{"compound": "reaction of Sn(CH3)3Cl with HCl to form Sn(CH3)2Cl2 and CH4 in the gas phase", "method": "transition-state theory with Eckart tunneling on PBE0-D3(BJ)//ωB97X-D3(BJ)", "remark": "the same calculation in ωB97M-V missed its lab check on rates", "log10 k at 100 °C (high-pressure limit, k in cm³ molecule⁻¹ s⁻¹)": -22.9, "log10 k at 200 °C (high-pressure limit, k in cm³ molecule⁻¹ s⁻¹)": -20.9, "log10 k at 300 °C (high-pressure limit, k in cm³ molecule⁻¹ s⁻¹)": -19.6, "log10 k at 400 °C (high-pressure limit, k in cm³ molecule⁻¹ s⁻¹)": -18.6}
{"compound": "gas-phase oxidative addition Rh(hfac)(CO) + CH4 -> RhH(hfac)(CH3)(CO) (hfac = hexafluoroacetylacetonate)", "system": "hfac: hexafluoroacetylacetonate", "method": "transition-state theory with Eckart tunneling on ωB97M-V//ωB97X-D3(BJ)", "remark": "this method missed its lab check on rates; overstated, as the saddle lies below the reactants; may be far slower at low pressure", "log10 k at 100 °C (high-pressure limit, k in cm³ molecule⁻¹ s⁻¹)": -10.4, "log10 k at 200 °C (high-pressure limit, k in cm³ molecule⁻¹ s⁻¹)": -10.9, "log10 k at 300 °C (high-pressure limit, k in cm³ molecule⁻¹ s⁻¹)": -11.2, "log10 k at 400 °C (high-pressure limit, k in cm³ molecule⁻¹ s⁻¹)": -11.4}
{"compound": "the gas-phase ligand exchange RuF5 + GeH4 → RuHF4 + GeH3F", "method": "transition-state theory with Eckart tunneling on ωB97M-V//ωB97X-D3(BJ)", "remark": "not checked against measurements; overstated, as the saddle lies below the reactants", "log10 k at 100 °C (high-pressure limit, k in cm³ molecule⁻¹ s⁻¹)": -9.5, "log10 k at 200 °C (high-pressure limit, k in cm³ molecule⁻¹ s⁻¹)": -9.6, "log10 k at 300 °C (high-pressure limit, k in cm³ molecule⁻¹ s⁻¹)": -9.7, "log10 k at 400 °C (high-pressure limit, k in cm³ molecule⁻¹ s⁻¹)": -10.0}
{"compound": "reaction RuOF4(g) + SiHCl3(g) → RuO(SiCl3)F3(g) + HF(g)", "method": "transition-state theory with Eckart tunneling on CCSD(T)//ωB97X-D3(BJ)", "remark": "not checked against measurements; its basis overbinds saddles with such heavy atoms, so the barrier is probably too low", "log10 k at 100 °C (high-pressure limit, k in cm³ molecule⁻¹ s⁻¹)": -32.6, "log10 k at 200 °C (high-pressure limit, k in cm³ molecule⁻¹ s⁻¹)": -28.9, "log10 k at 300 °C (high-pressure limit, k in cm³ molecule⁻¹ s⁻¹)": -26.4, "log10 k at 400 °C (high-pressure limit, k in cm³ molecule⁻¹ s⁻¹)": -24.6}